Calculated properties

P-3m1 TiSe2(0001) on Cc Cu2SiS3(010)
functional: r²SCAN+rVV10
shortest interatomic distance across the interface: 3.36 Å
interfacial dipole shift: 0.260 eV

SrSe(100) (Fm-3m) on an AlF3(01-12) (R-3c) substrate
functional: r²SCAN+rVV10
work per unit area to separate the interface into two free surfaces: 0.398 J m-2
shortest interatomic distance across the interface: 2.46 Å
interfacial dipole shift: -1.64 eV

MoTeSe/InSe heterobilayer
functional: r²SCAN+rVV10 with HSE06 band edges
remark: this method failed a lab check: barrier for holes
valence band offset ΔEv (positive if lower in MoTeSe): -0.670 eV

NbPd3(001) (I4/mmm)/Zn3P2(001) (P4_2/nmc)
functional: r²SCAN+rVV10 with HSE06 band edges
remark: this method failed a lab check: a barrier's change between two metals on one substrate
Ec − EF at the interface: 1.03 eV
EF − Ev at the interface: 0.136 eV

Au(111) (Fm-3m)/MgWO4(010) (P2/c)
functional: r²SCAN+rVV10 with HSE06 band edges
remark: this method failed a lab check: a barrier's change between two metals on one substrate
Ec − EF at the interface: 1.76 eV
EF − Ev at the interface: 3.05 eV

TaP(001) (I4_1md) on an Ag2O(100) (Pn-3m) substrate
functional: r²SCAN+rVV10
shortest interatomic distance across the interface: 2.01 Å
interfacial dipole shift: 0.296 eV

Fm-3m Li2O(111) on Pnna BiNbO4(010)
functional: r²SCAN+rVV10
work per unit area to separate the interface into two free surfaces: 1.25 J m-2
shortest interatomic distance across the interface: 1.78 Å
interfacial dipole shift: -0.752 eV

BeO(10-10) (P6_3mc) on a CrGeTe3(0001) (R-3) substrate
functional: r²SCAN+rVV10
work per unit area to separate the interface into two free surfaces: 0.328 J m-2
shortest interatomic distance across the interface: 3.23 Å
interfacial dipole shift: -0.00258 eV

I41/amd Sn(110) on P-3m1 CaMg2As2(10-11)
functional: r²SCAN+rVV10 with HSE06 band edges
remark: this method failed a lab check: a barrier's change between two metals on one substrate
Ec − EF at the interface: 1.27 eV
EF − Ev at the interface: 0.569 eV

La2O3(0001) (P-3m1) on a ThO2(111) (Fm-3m) substrate
functional: r²SCAN+rVV10
work per unit area to separate the interface into two free surfaces: 2.17 J m-2
shortest interatomic distance across the interface: 2.38 Å
interfacial dipole shift: -0.812 eV

Ta(100) (Im-3m) on a SrMg2Bi2(10-11) (P-3m1) substrate, coincidence cell 3
functional: r²SCAN+rVV10
shortest interatomic distance across the interface: 2.96 Å
interfacial dipole shift: 1.13 eV

NaBiO3(0001) (R-3) on a NaCl(100) (Fm-3m) substrate
functional: r²SCAN+rVV10
work per unit area to separate the interface into two free surfaces: 0.266 J m-2
shortest interatomic distance across the interface: 2.58 Å
interfacial dipole shift: -1.13 eV

ZrMo2(110) (Fd-3m) on a TiC(100) (Fm-3m) substrate
functional: r²SCAN+rVV10
work per unit area to separate the interface into two free surfaces: 3.60 J m-2
shortest interatomic distance across the interface: 2.07 Å
contact potential difference: -0.663 eV

WS2/WSi2N4 heterobilayer
functional: HSE06 with r²SCAN's spin-orbit shift
calculated band gap of WSi2N4: 2.73 eV
calculated band gap of WS2: 2.04 eV

Fm-3m TiN(100) on Fm-3m TmN(100)
functional: r²SCAN+rVV10
remark: this method failed a lab check: work of separation
work per unit area to separate the interface into two free surfaces: 0.954 J m-2

Hg0.0625Zn0.1875Mg0.75S/Zn0.4375Cd0.5625S0.875Se0.125 on GaAs(001)
functional: HSE06 + SOC
conduction band offset ΔEc (positive if lower in Hg0.0625Zn0.1875Mg0.75S): -0.651 eV
valence band offset ΔEv (positive if lower in Zn0.4375Cd0.5625S0.875Se0.125): -0.637 eV
calculated band gap of Hg0.0625Zn0.1875Mg0.75S: 3.64 eV
calculated band gap of Zn0.4375Cd0.5625S0.875Se0.125: 2.35 eV

KBr(110) (Fm-3m)/CaCrO4(100) (I4_1/amd)
functional: r²SCAN+rVV10 with HSE06 band edges
valence band offset ΔEv (positive if lower in CaCrO4): 1.13 eV
conduction band offset ΔEc (positive if lower in CaCrO4): 3.09 eV

Hg3S2Cl2(100) (I2_13)/Ca4P2O(001) (I4/mmm)
functional: r²SCAN+rVV10 with HSE06 band edges
valence band offset ΔEv (positive if lower in Ca4P2O): -1.57 eV
conduction band offset ΔEc (positive if lower in Ca4P2O): -0.526 eV

GaN/In0.0625Ga0.9375N on GaN(10−10)
functional: HSE06 + SOC
remark: this method failed a lab check: barrier for holes
valence band offset ΔEv (positive if lower in In0.0625Ga0.9375N): -0.0750 eV

Ag(110) (Fm-3m) on a Ba2PCl(0001) (R-3m) substrate, coincidence cell 2
functional: r²SCAN+rVV10
remark: this method failed a lab check: work of separation
work per unit area to separate the interface into two free surfaces: 0.487 J m-2

Zr5Ge3(0001) (P6_3/mcm) on a KSmS2(0001) (R-3m) substrate
functional: r²SCAN+rVV10
shortest interatomic distance across the interface: 2.60 Å
interfacial dipole shift: 2.53 eV

CsCuO(100) (Cmcm)/BaHCl(001) (P4/nmm)
functional: r²SCAN+rVV10 with HSE06 band edges
valence band offset ΔEv (positive if lower in BaHCl): 1.35 eV
conduction band offset ΔEc (positive if lower in BaHCl): -0.899 eV

Pm-3m SrTiO3(110) on P21/m Bi2In4S9(001)
functional: r²SCAN+rVV10
work per unit area to separate the interface into two free surfaces: 1.02 J m-2
shortest interatomic distance across the interface: 2.16 Å
interfacial dipole shift: -0.708 eV

PtTe2/HfS3 heterobilayer
functional: r²SCAN+rVV10 with HSE06 band edges
remark: unreliable, as it has next to no gap
conduction band offset ΔEc (positive if lower in HfS3): 0.589 eV